First-principles data

crystal & space group & method & remark & energy of mixing ΔE_mix (reference states: CdZn3Se3Te and CdHg3Se3Te, both in space group Cm) [meV atom⁻¹] \\
\hline
CdZn2HgSe3Te & Cm & DFT-LDA & doubtful: it includes the strain energy of another functional's geometry & 0.974 \\